Simulation summary

a free-standing (100) film of 6 cation layers cut from β (C2/m) Ga2O3, indexed on a 12.2 × 3.0 × 5.8 Å cell, 2×1 cell, bare, doped with 1 In for Ga per 35 Å² cell, dopants in the second cation layer by one-shot HSE06 on r²SCAN+rVV10 orbitals and geometries (remark: the same calculation in r2SCAN+rVV10 missed its lab check) → segregation energy from the film's middle (negative if favorable) -0.069 eV per In